DFT results

A Ga atom (bonded to 4 O at 1.82 to 1.88 Å) in amorphous InGaZnO4 (cooled at 270 K/ps) (defect-free, quenched sample 2) was studied in DFT (r2SCAN) (remark: such values missed their lab check; a learned potential made the glass), where its quadrupole coupling C_Q of ⁷¹Ga equals -17.5 MHz and its field-gradient asymmetry η equals 0.72.

Within r2SCAN-D4//ωB97X-D3(BJ), the gas-phase dissociation AlMe2(GeH3) → AlMe2 + GeH3 (remark: not checked against measurements) is found to have a bond dissociation energy at 0 K of 2.83 eV.

an extra Na atom in silicon-rich hydrogenated amorphous silicon nitride (SiN:H) with 13% H (charge +1, mean over cells) was studied in HSE06 on r2SCAN geometries (remark: not checked against measurements; the glass is a bond-switching model; a lower path may be missing), where its barrier to migrate 10 Å from its lowest site equals 2.27 eV.

a 5-atom Ir cluster on bare monoclinic HfO2(-111) (lowest flat-lying form) was studied in r2SCAN+rVV10 (remark: the flat form isn't level), where its shortest Ir-Ir distance within the cluster equals 2.36 Å, its shortest distance to a surface O atom equals 1.94 Å, its net Bader charge on the cluster equals -0.17 e, its net Hirshfeld spin moment on the cluster equals 4.8 μB and its adhesion energy against the free cluster frozen in this shape (positive if bound) equals 7.51 eV.

Within HSE06 ΔSCF, an N atom (bonded to 2 Si at 1.65 to 1.67 Å with an angle of 120°; 0.0 Å from the defect's centre; 0.8 Å into the amorphous Si3N4 from the interface) at an N dangling bond (backed by two Si) (charge -1; 0.8 Å into the amorphous Si3N4 from the interface) in a stack of (111)Si/Si3N4 structure (remark: atoms' shifts narrowly missed their lab check; one small model of the interface) is found to have a core-level N 1s binding-energy shift (relative to the same atom without the defect) of -2.81 eV.

Within DFT-LDA, wurtzite AlN with 25% In on the cation sublattice, the In atoms occupying only every other basal plane (relaxed lattice, Al36In12N48 simulation cell) (remark: the same calculation in r2SCAN+rVV10 missed its lab check) is found to have an electromechanical coupling kt² of 4.8 %.

Within DFT (r2SCAN), a Ga atom (with a share of the trapped electrons; neighbours O at 1.85, 1.90, 2.04 and 2.31 Å; nearest metal Ga at 2.46 Å; 1.59 Å from the defect) at an O vacancy (charge 0; the missing O was bonded to 3 Ga; nearest metals Ga at 1.5 Å, Ga at 1.6 Å, Ga at 2.2 Å, Ga at 3.5 Å and Ga at 3.9 Å) in amorphous In-Ga oxide (In:Ga = 1:5) (remark: a learned potential made the glass) is found to have a gain of s electrons in the atom's sphere (relative to the same atom without the defect) of 0.08.

An O atom (bonded to 4 Zn; 3.45 Å from the defect) at interstitial H (charge -1; as a hydroxyl; nearest metals Zn at 2.3 Å, In at 2.6 Å, In at 2.8 Å, Zn at 2.9 Å and In at 2.9 Å) in amorphous phase of In-Ga-Zn-O with 5:1:6 cation stoichiometry was studied in HSE06 on r2SCAN geometries (remark: such values missed their lab check; a learned potential made the glass; it may ionize in a larger cell; metals trap two of the electrons, and in HSE06 such forms are almost never as stable as charge +1), where its quadrupole coupling C_Q of ¹⁷O equals 3.11 MHz.

Within r2SCAN+rVV10, the reaction AlHMe2 → AlMe2* + H* (dissociative adsorption) on Ir(111) clean surface (1.02 nm² surface cell) (remark: this method missed its lab check on barriers; a higher saddle may lie on the way; the saddle covers only a later part of the step; the saddle may be that of another motion) is found to have an activation barrier (from the start of the path) of 0.09 eV and a transition-state energy (relative to the separated reactants) of -3.70 eV.

Within scalar-relativistic Hartree-Fock, a single gas-phase pair of neutral O and Bi atoms (lowest-energy state found, zero impact parameter, as a function of c.m. collision energy) (remark: not checked against measurements; lacks spin-orbit coupling, which matters here) is found to have a distance of closest approach (at 1 eV) of 1.700 Å, a distance of closest approach (at 3 eV) of 1.591 Å, a distance of closest approach (at 10 eV) of 1.416 Å, a distance of closest approach (at 30 eV) of 1.223 Å and a distance of closest approach (at 100 eV) of 0.971 Å.

Within rev-vdW-DF2, the band of the twist of CH2 bonded to C and S (mixed with the rock of CH3 bonded to C; the higher in wavenumber of 2 such; one mode per cell) at the reacting site after the step EtSH → SEt* + H* (EtSH dissociates at a bond to H) on bare Co(0001) (0.8 nm² cell) (remark: not checked against measurements; the product may have lower forms) is found to have an infrared intensity (per cell, field normal to the surface) of 0.0 km/mol.

The band of the Si-H stretch of SiH bonded to two Cl and Ge (one mode per cell) at the reacting site after the step SiH2Cl2(g) → SiHCl2* + H* (at two bonded surface atoms (bare Ge and bare Ge)) on H/Ge(110) (H-capped everywhere but the reacting site) (cell area 1.4 nm²) was studied in DFT (PBEsol) (remark: the product may have lower forms), where its harmonic wavenumber equals 2151 cm-1.